Calculated properties

MgVI4 (No. 166), [11-20] axis strained uniaxially by +2.4%
functional: PBE0
remark: doubtful: the k-points may have missed a band edge, or a crossing of bands
computed Eg: 4.39 eV

CsClF6 (No. 166)
functional: PBEsol+D3(BJ)
computed Eg: 2.97 eV

Au3B2 (No. 167), in the Pt3B2 lattice
functional: M11-L
computed Eg: 0.00 eV

Zr5Nb (No. 12)
functional: DFT-HSE06
computed Eg: 0.00 eV